H-covered Si(001)-(2×1) with unrebonded SB step edges, apart from the reacting sites, reaction SiH2Cl2(g) → SiHCl2* + H* (dissociative adsorption) at two neighbouring atoms of a step's edge (bare Si and bare Si), 4.73 nm² cell / HSE06-D3(BJ)//r²SCAN+rVV10 (remark: not checked against measurements) / adsorption energy before reaction, E(adsorbed) − E(separated) -0.52 eV / energy of the product relative to the separated reactants -2.62 eV